First-principles data

Q: What does PBEsol on r²SCAN+rVV10 geometries give for a rutile cell of 8 TiO2 formula units in which 1 La and 1 Sb occupy Ti sites (most stable ordering identified (C2), optimized at zero stress, undistorted rutile axes labeled so that a ≤ b) (remark: not checked against measurements; the rutile cell is partly reconstructed; functionals give different forms of the rutile cell)?
A: The average BEC of La along a is 4.19 e, the average Born effective charge of La along the b axis is 4.19 e, the avg. La Born effective charge (BEC, cc component) is 5.54 e, the average BEC of O along a is -2.60 e, the average Born effective charge of O along the b axis is -2.60 e and the avg. O Born effective charge (BEC, cc component) is -2.89 e.

Task: estimate the HSE06 on r²SCAN geometries result for an O atom (bonded to 1 In, 1 Ga and 2 Zn; 3.32 Å from the defect) at interstitial H (charge +1; as a hydroxyl; nearest metals Zn at 2.2 Å, Zn at 2.4 Å, Ga at 2.4 Å, Zn at 2.5 Å and Zn at 2.5 Å) in a-In–Ga–Zn–O with cation ratio In:Ga:Zn = 1:3:2 (remark: such values missed their lab check; a learned potential made the glass).
Answer: C_Q (e²qQ/h) of ¹⁷O -3.37 MHz

Q: What does CCSD(T)//ωB97X-D3(BJ) give for gaseous TaMe2 (name: dimethyltantalum) (remark: not checked against measurements; spin-contaminated)?
A: The ionisation energy (vertical) is 6.79 eV, the adiabatic ionization energy (AIE) is 6.67 eV and the vertical electron affinity is 0.51 eV.

Q: What does HSE06 on r²SCAN+rVV10 geometries give for a free-standing (111) slab of polar orthorhombic (Pca21) Hf0.5Zr0.5O2 with 2 cation layers (adsorbed OH⁻/H⁺ pairs at 1 per 45 Å² (anion on the positive face, cation on the negative), alternately stacked Hf and Zr planes, polar direction parallel to c) (remark: not checked against measurements; sensitive to the arrangement of H; the k-mesh can miss a band edge)?
A: The surface ionization energy at the positive end of the polarization is 7.33 eV, the ionisation energy at the polarisation's negative face is 6.92 eV, the depth of the conduction band minimum below the vacuum level of the positive polar face is 2.14 eV, the χ (P⁻ surface) is 1.72 eV and the calculated energy gap (counting any surface states) is 5.19 eV.

Task: estimate the GGA-PBEsol result for the band of the torsion of OH2 bonded to Ga (mixed with the torsion of OH bonded to Ga; the 3rd highest in wavenumber of 3 such; one mode per cell) on GaN(0001), with OH on three in four of the top Ga atoms and H2O on the rest (1.0 nm² cell) (remark: the slab has an unscreened polarization field).
Answer: harmonic normal-mode frequency 823 cm⁻¹

Task: estimate the TASK result for Au3Cd (space group Pm-3m) (remark: not checked against measurements).
Answer: spin-summed Fermi surface area 35.3 Å⁻², ⟨vF⟩ 15.0 ×10⁵ m/s and N(EF) 0.264 states/(eV atom)

Task: estimate the PBE0-D3(BJ)/SMD//B3LYP-D4 result for the aqueous cleavage of the Si-O bond of Si(OSiH3)3-OH (a cluster model of SiO2) by OH⁻ (3 added explicit waters, c(etchant) = 1 mol/L, along the associative path) (remark: this method missed its lab check; the change with temperature is unreliable).
Answer: log10 of the pseudo-first-order Eyring rate constant per bond in s⁻¹ at 80 °C and 1 mol/L etchant 1.4

Task: estimate the ωB97M-V/SMD//B3LYP-D4 with no outer waters result for the conversion of [Ca(H2O)9]²⁺ to [CaCl(H2O)6]⁺ in water by uptake of one Cl⁻ ion and loss of 3 H2O (remark: this method missed its lab check; the method's mean absolute error on like measurements is 8.1 log units).
Answer: log10 of the association constant at 25 °C 7.7 and ΔrG° at 25 °C -43.7 kJ/mol